Computed values

With GGA-PBEsol, we obtain for GaNi₈ in I4/mmm, tetragonal (remark: without LO-TO splitting) a highest-frequency Γ mode without LO–TO splitting of 276 1/cm.